reaction of aqueous HF₂⁻ with Si(SiH₃)₃-Br (a cluster model of Si after halogen etching) that breaks the Si-Br bond, 1 further explicit water, etchant at 1 mol/L, associative path
functional: ωB97M-V/SMD//B3LYP-D4
remark: this method missed its lab check; rough, as its top isn't a saddle; with so few waters the barrier may be far off
Gibbs energy barrier at 25 °C (largest rise from the reactants or any minimum reached first): 29.5 kJ/mol
log10 of the Eyring rate per bond in s⁻¹ (25 °C, 1 mol/L of etchant): 7.6

C (Fd-3m), B on C's site next to Be on C's site, charge -1, atom: Be with 3 C at 1.60 Å and 1 B at 2.02 Å, part of the defect
functional: r2SCAN ΔSCF
remark: such values missed their lab check, which had only other elements; one k-point can split like atoms by about 0.3 eV
core-level Be 1s binding-energy shift (relative to Be on C's site at charge -2): 2.97 eV

Ti2N (P42/mnm), Ir migration by the vacancy mechanism, on Ti's site, paired with a vacancy of Ti
functional: RPBE on r2SCAN geometries
remark: not checked against measurements; activation energies built on it missed their lab check
migration barrier (within the (001) plane): 2.17 eV
upper bound on the migration barrier (in all three dimensions): 2.20 eV
top of the highest hop in which the guest moves (above the lowest guest-vacancy pair): 2.00 eV

indium gallium oxide (amorphous, 1 In per 1 Ga), In atom (neighbours O at 2.13, 2.17, 2.25 and 2.34 Å; nearest metal Ga at 3.32 Å; 3.38 Å from the defect) with the most spin in its sphere at an O vacancy holding one H (charge 0; as H on metal; the missing O was bonded to 1 In and 2 Ga; nearest metals In at 2.1 Å, Ga at 2.1 Å, Ga at 2.2 Å, Ga at 3.1 Å and In at 3.4 Å)
functional: DFT-r2SCAN
remark: not checked against measurements; a learned potential made the glass; this method's Ga and In couplings were 30 to 70% too small in two measured radicals; the isotropic part lacks core polarization; this form is never the stable one in HSE06
isotropic ¹¹⁵In hyperfine coupling: 5966 MHz
principal ¹¹⁵In hyperfine value (smallest in size): 5879 MHz
principal ¹¹⁵In hyperfine value (middle in size): 5884 MHz
principal ¹¹⁵In hyperfine value (largest in size): 6136 MHz

m-hafnium oxide, Zr at the Hf position next to Ca at the Hf position, charge -1, spin 1/2, about C1 symmetry, nucleus: O with 2 Hf at 2.04 to 2.12 Å, 1 O at 2.13 Å and 1 Ca at 2.36 Å, with the most spin
functional: PBEsol on HSE06 geometries
remark: this charge is never the stable one
isotropic ¹⁷O hyperfine coupling a: -28.1 MHz
axial ¹⁷O hyperfine coupling b (A∥ = a + 2b): -78.6 MHz
quadrupole coupling eQVzz/h of ¹⁷O: -8.10 MHz
net spin on the atom (in its Voronoi cell): 0.508 electrons

gas-phase dissociation SiMe3(StBu) → SiMe3 + StBu
functional: CCSD(T)//ωB97X-D3(BJ)
remark: not checked against measurements
bond dissociation energy at 0 K: 3.87 eV

surface obtained from bare monoclinic WO₃(001) by removing 1.8 O per nm² and filling the vacated sites with S, 1.08 nm² surface cell
functional: HSE06//r2SCAN+rVV10
shift of the vacuum level from the unmodified surface (against the potential deep in the slab): -0.49 eV

rhodium aluminide (Pm3̄m), (110)[001] shear loading, all other σ_ij = 0
functional: RPBE
remark: not checked against measurements; in r2SCAN an instability sets in before the peak
engineering shear strain at the peak stress: 28 %